| crystal | symmetry | system | functional | remark | net moment [μB per atom] |
|---|---|---|---|---|---|
| rhombohedral Co1 O2 Pt1 | R-3m | (11-20) slab, 5.6 Å film | DFT (PBEsol) | - | 0.2 |
| tetragonal As1 Cu1 Mn1 | P4/nmm | (100) slab, 7.1 Å film | DFT (PBEsol) | not the ground state | 1.0 |
| orthorhombic Ni1 Pd1 | Pmmn | (001) slab, 21.6 Å film | vdW-DF-cx | - | 0.5 |
| Ag3 Ni1 | - | film, in (111) orientation,, about 9 Å thick, with Pt for the outermost Ag | DFT-LDA | - | 0.2 |